DFT results

With DFT-r2SCAN, we obtain for the H-C pair (H_i–C_i) in silicon (charge 0, C1 symmetry, local vibrational mode: the 7th highest of 7, mostly of atoms other than the defect's H and C) a harmonic vibrational frequency shift on substituting ¹³C for the defect's ¹²C of -1.3 1/cm.